Computed values

## dinickel silicide (Pnma), S hopping between interstitial positions
r2SCAN+rVV10 on rescaled r2SCAN geometries results
remark: not checked against measurements; the small cell strains the interstitial, raising its energy; the small cell strains the saddle, raising its energy; an unconverged hop may be higher
diffusion barrier in the (001) plane without zero-point correction: 0.50 eV
migration energy E_m within the (001) plane including r2SCAN ZPE: 0.49 eV

## moly disilicide (I4/mmm), O hopping between interstitial positions
r2SCAN meta-GGA results
remark: not checked against measurements
diffusion barrier in the (001) plane without zero-point correction: 0.90 eV
(001) in-plane migration barrier with zero-point correction: 0.86 eV